{"compound": "ZnF* → Zn* + F* on Ru(0001)", "method": "rev-vdW-DF2", "Zn-F distance in the transition state (breaking bond) [Å]": 2.58, "magnitude of the transition state's imaginary frequency (rigid slab) [cm-1]": 50, "net Bader charge on the adsorbate in the transition state [e]": -0.36, "zero-point correction to the forward barrier [eV]": -0.02}